Computed values

Within HSE06 on r²SCAN geometries, a Zn atom (bonded to 4 O; 3.77 Å from the defect) at an O vacancy holding two H (charge +2; as one H on metal and a hydroxyl; the missing O was bonded to 2 In and 1 Ga; nearest metals Ga at 1.7 Å, In at 2.0 Å, In at 2.4 Å, Ga at 3.3 Å and Zn at 3.8 Å) in underdense amorphous InGaZnO4 of density 4.75 g/cm³ (remark: such values missed their lab check; a learned potential made the glass) is found to have a ⁶⁷Zn quadrupole coupling constant (C_Q) of -27.5 MHz.
A Zn atom (neighbours O at 1.95, 1.98 and 1.99 Å; H at 1.64 Å; nearest metal Zn at 2.77 Å; 1.64 Å from the defect) at an O vacancy holding two H (charge 0; as two H on metals; the missing O was bonded to 1 In and 3 Zn; nearest metals Zn at 1.9 Å, Zn at 2.1 Å, Zn at 2.2 Å, In at 2.3 Å and Zn at 3.0 Å) in indium zinc oxide (amorphous, 1 In per 3 Zn) was studied in HSE06 on r²SCAN geometries (remark: such values missed their lab check; a learned potential made the glass), where its ⁶⁷Zn quadrupole coupling constant (C_Q) equals -14.6 MHz and its electric field gradient asymmetry parameter equals 0.25.
Within LAK on r²SCAN geometries, a Zn atom (bonded to 4 O; 3.73 Å from the defect) at an O vacancy holding one H (charge +1; as H on metal; the missing O was bonded to 3 In and 1 Ga; nearest metals Ga at 1.8 Å, In at 2.4 Å, In at 2.5 Å, In at 2.5 Å and Ga at 3.6 Å) in amorphous In-Ga-Zn-O (In:Ga:Zn = 2:1:2) (remark: such values missed their lab check; a learned potential made the glass) is found to have a ⁶⁷Zn quadrupole coupling constant (C_Q) of 18.8 MHz.
A Zn atom (bonded to 4 O; 3.90 Å from the defect) at an O vacancy holding one H (charge +1; as H on metal; the missing O was bonded to 1 In, 2 Ga and 1 Zn; nearest metals Ga at 1.8 Å, Ga at 2.1 Å, In at 2.2 Å, Zn at 2.4 Å and Zn at 3.6 Å) in amorphous In-Ga-Zn-O (In:Ga:Zn = 1:2:1) was studied in HSE06 on r²SCAN geometries (remark: such values missed their lab check; a learned potential made the glass), where its ⁶⁷Zn quadrupole coupling constant (C_Q) equals -23.0 MHz.
A Zn atom (bonded to 4 O at 1.95 to 2.07 Å) in amorphous In-Ga-Zn oxide (In:Ga:Zn = 1:3:2) (defect-free, quenched sample 2) was studied in DFT (r2SCAN) (remark: such values missed their lab check; a learned potential made the glass), where its ⁶⁷Zn quadrupole coupling constant (C_Q) equals 17.0 MHz and its electric field gradient asymmetry parameter equals 0.36.
A Zn atom (bonded to 4 O; 3.71 Å from the defect) at an O vacancy (charge +2; the missing O was bonded to 2 In and 1 Ga; nearest metals In at 2.2 Å, Ga at 2.5 Å, Zn at 3.2 Å, Zn at 3.3 Å and In at 3.3 Å) in amorphous In-Ga-Zn-O (In:Ga:Zn = 5:1:6) was studied in LAK on r²SCAN geometries (remark: such values missed their lab check; a learned potential made the glass; includes a lasting rearrangement of the glass), where its ⁶⁷Zn quadrupole coupling constant (C_Q) equals 22.6 MHz.
A Zn atom (bonded to 4 O at 1.95 to 2.06 Å) in amorphous In-Zn oxide (In:Zn = 1:5) (defect-free, quenched sample 2) was studied in HSE06 on r²SCAN geometries (remark: such values missed their lab check; a learned potential made the glass), where its ⁶⁷Zn quadrupole coupling constant (C_Q) equals 9.3 MHz.
A Zn atom (bonded to 4 O; 2.90 Å from the defect) at interstitial H (charge -1; as H on metal; nearest metals Zn at 1.6 Å, Zn at 1.9 Å, Zn at 2.6 Å, Zn at 2.8 Å and Zn at 2.9 Å) in amorphous In-Ga-Zn oxide (In:Ga:Zn = 1:1:4) was studied in DFT (r2SCAN) (remark: such values missed their lab check; a learned potential made the glass; usually not the lowest form at this charge; includes a lasting rearrangement of the glass), where its ⁶⁷Zn quadrupole coupling constant (C_Q) equals 22.8 MHz and its electric field gradient asymmetry parameter equals 0.67.
Within LAK on r²SCAN geometries, a Zn atom (bonded to 4 O; to 3 O without the defect; 3.42 Å from the defect) at an O vacancy (charge +2; the missing O was bonded to 1 Ga and 3 Zn; nearest metals Ga at 2.1 Å, Zn at 2.4 Å, Zn at 2.4 Å, Zn at 2.6 Å and Zn at 2.9 Å) in amorphous In-Ga-Zn oxide (In:Ga:Zn = 1:3:6) (remark: such values missed their lab check; a learned potential made the glass; includes a lasting rearrangement of the glass) is found to have a ⁶⁷Zn quadrupole coupling constant (C_Q) of 34.0 MHz.
Within LAK on r²SCAN geometries, a Zn atom (bonded to 4 O; 3.03 Å from the defect) at an O vacancy holding one H (charge +1; as H on metal; the missing O was bonded to 1 In and 3 Zn; nearest metals Zn at 1.9 Å, Zn at 2.0 Å, Zn at 2.2 Å, In at 2.4 Å and Zn at 3.0 Å) in indium zinc oxide (amorphous, 1 In per 1 Zn) (remark: such values missed their lab check; a learned potential made the glass) is found to have a ⁶⁷Zn quadrupole coupling constant (C_Q) of 20.1 MHz.